Pr2Ti3O9 (space group No. 5) / r2SCAN / shear modulus G: 91 GPa / modulus of elasticity: 237 GPa
Ir4SnSb3 (space group No. 59), (112) facet / r2SCAN / E_vac − E_F: 4.50 eV
MoO2(TeO3) (space group No. 11) / r²SCAN+rVV10 / cell volume per atom: 14.4 Å³/atom
Fe5Si3 (space group No. 193) / r2SCAN / density: 6.63 g cm⁻³ / formation energy ΔE_cp relative to the most competing phases: 6 meV/atom / cohesive energy per atom: 4.91 eV atom⁻¹ / total density of states (TDOS) at E_F: 0.58 per eV per atom; vs experiment: density 6.474 g/cm³ (X-ray)
In7Ga5O18 (space group No. 8) / r2SCAN / density: 6.32 g cm⁻³ / formation energy ΔE_cp relative to the most competing phases: 25 meV/atom / cohesive energy per atom: 4.66 eV atom⁻¹
Ti5Ta2Si2N10 (space group No. 164), (0001) facet / r2SCAN / surface energy γ: 0.06 J/m2
NaAgAl2O4 (space group No. 7), (010) facet / r2SCAN / ionization potential: 4.94 eV
Ti3O2N2 (space group No. 65), (010) facet / RPBE / RPBE-calculated nitrogen adsorption energy ΔE_N*: 1.45 eV